Crystal  Space group  Case  Functional  Remark  Result
ordered MgSe₀.₂₅Te₀.₇₅  P4̄m2, No. 115  biaxially strained by +1.5% in the (100) plane, cell otherwise fixed  DFT-PBEsol  without LO-TO splitting  top zone-centre optical mode 283 cm⁻¹
SrZn2Ge2  I4/mmm  at 1.5 GPa  DFT-r2SCAN  -  change in cell volume -2.176 %
CdCuPb₂O₄  P4/mmm, No. 123  -  DFT-PBE  -  E_form -0.74 eV atom⁻¹
MgMnOS  Cm  -  DFT-PBE  -  unit-cell parameter a 6.075 Å; b 3.247 Å; c lattice constant 6.210 Å; D_calc 3.777 g cm⁻³; ⟨dNN⟩ 2.221 Å; conventional-cell β 114.0 deg